First-principles data

When Cu2 Pt1 Y6 (Immm) is calculated with DFT-r2SCAN, the mean Bader charge (Y) is 1.11 e, the mean Bader charge (Pt) is -3.10 e and the mean Bader charge (Cu) is -1.78 e.
When Fe4 Ni3 Si1 (Immm) is calculated with DFT-r2SCAN, the mean Bader charge (Fe) is 0.23 e, the mean Bader charge (Ni) is -0.36 e and the mean Bader charge (Si) is 0.16 e.
When As1 C1 Sc2 (P6₃/mmc) is calculated with DFT-r2SCAN, the mean Bader charge (Sc) is 1.70 e, the mean Bader charge (C) is -2.18 e and the mean Bader charge (As) is -1.22 e.
When CH₃NH₃SnCl₃ (Pm) is calculated with r2SCAN+rVV10, the mean Bader charge (N) is -1.11 e, the mean Bader charge (H) is 0.28 e, the mean Bader charge (Sn) is 1.31 e, the mean Bader charge (C) is 0.26 e and the mean Bader charge (Cl) is -0.71 e.
When P1 Si2 Sr5 (I4/mcm) is calculated with DFT-r2SCAN, the mean Bader charge (Sr) is 1.26 e, the mean Bader charge (Si) is -1.89 e and the mean Bader charge (P) is -2.17 e.
We ran DFT-r2SCAN on Fe1 Pd6 Sc1 (P4/mmm) and found that its mean Bader charge (Sc) is 1.66 e, its mean Bader charge (Fe) is 0.84 e and its mean Bader charge (Pd) is -0.42 e.
When Pd1 Pt1 Zn1 Zr1 (I4̄m2) is calculated with DFT-r2SCAN, the mean Bader charge (Zr) is 1.76 e, the mean Bader charge (Pd) is -0.66 e, the mean Bader charge (Pt) is -1.30 e and the mean Bader charge (Zn) is 0.20 e.
When Ca1 La2 Sc1 Te4 (P2/m) is calculated with r2SCAN+rVV10, the mean Bader charge (Ca) is 1.40 e, the mean Bader charge (La) is 1.48 e, the mean Bader charge (Sc) is 1.56 e and the mean Bader charge (Te) is -1.48 e.
We ran r2SCAN+rVV10 on Mn1 Sb3 (Im3̄) and found that its mean Bader charge (Mn) is 0.61 e and its mean Bader charge (Sb) is -0.20 e.
When Hf2 S3 (R3̄) is calculated with DFT-r2SCAN, the mean Bader charge (Hf) is 1.94 e and the mean Bader charge (S) is -1.29 e.
When In2 Sc1 Y1 (Fm3̄m) is calculated with DFT-r2SCAN, the mean Bader charge (Y) is 1.39 e, the mean Bader charge (Sc) is 1.32 e and the mean Bader charge (In) is -1.35 e.
We ran DFT-r2SCAN on La1 Pd2 Sb1 Sn1 (P4/nmm) and found that its mean Bader charge (La) is 1.62 e, its mean Bader charge (Pd) is -0.83 e, its mean Bader charge (Sn) is 0.11 e and its mean Bader charge (Sb) is -0.06 e.
When Pd12 Ta1 Zn3 (P4/mmm) is calculated with DFT-r2SCAN, the mean Bader charge (Ta) is 1.67 e, the mean Bader charge (Pd) is -0.28 e and the mean Bader charge (Zn) is 0.55 e.
When Al2 Pd1 Ti1 (P4/mmm) is calculated with DFT-r2SCAN, the mean Bader charge (Ti) is 0.78 e, the mean Bader charge (Pd) is -1.88 e and the mean Bader charge (Al) is 0.55 e.
We ran r2SCAN+U on Ag3 Cr1 F8 (C222) and found that its mean Bader charge (Ag) is 1.10 e, its mean Bader charge (Cr) is 2.12 e and its mean Bader charge (F) is -0.68 e.
When Co1 Ge2 Ir1 Mg2 (Ibam) is calculated with DFT-r2SCAN, the mean Bader charge (Mg) is 1.60 e, the mean Bader charge (Co) is -0.35 e, the mean Bader charge (Ir) is -1.35 e and the mean Bader charge (Ge) is -0.75 e.
When Fe4ZnC (C2/c) is calculated with DFT-r2SCAN, the mean Bader charge (Fe) is 0.34 e, the mean Bader charge (Zn) is -0.03 e and the mean Bader charge (C) is -1.32 e.
When Ca1 Cu1 In3 (I4mm) is calculated with DFT-r2SCAN, the mean Bader charge (Ca) is 1.41 e, the mean Bader charge (Cu) is -0.60 e and the mean Bader charge (In) is -0.27 e.
We ran r2SCAN+rVV10 on C₂₀H₂₈Cl₂CoN₈O₁₂ (P1̄) and found that its mean Bader charge (Co) is 1.40 e, its mean Bader charge (C) is 0.33 e, its mean Bader charge (O) is -1.10 e, its mean Bader charge (N) is -0.74 e, its mean Bader charge (H) is 0.17 e and its mean Bader charge (Cl) is 3.30 e.
We ran DFT-r2SCAN on Re1 Se4 Tc2 (P1) and found that its mean Bader charge (Re) is 0.71 e, its mean Bader charge (Tc) is 0.63 e and its mean Bader charge (Se) is -0.49 e.
When Bi1 In1 Mg14 (P6̄m2) is calculated with DFT-r2SCAN, the mean Bader charge (In) is -3.04 e and the mean Bader charge (Bi) is -2.59 e.
When Cl2 I4 In2 U1 (C2/m) is calculated with r2SCAN+rVV10, the mean Bader charge (In) is 0.71 e, the mean Bader charge (U) is 2.13 e, the mean Bader charge (I) is -0.56 e and the mean Bader charge (Cl) is -0.65 e.
When Ba1 Ca2 Pd2 (C2/m) is calculated with DFT-r2SCAN, the mean Bader charge (Ba) is 1.10 e, the mean Bader charge (Ca) is 1.02 e and the mean Bader charge (Pd) is -1.57 e.
When Au1 Co4 Sc5 (P4/mmm) is calculated with DFT-r2SCAN, the mean Bader charge (Sc) is 1.46 e, the mean Bader charge (Co) is -1.45 e and the mean Bader charge (Au) is -1.46 e.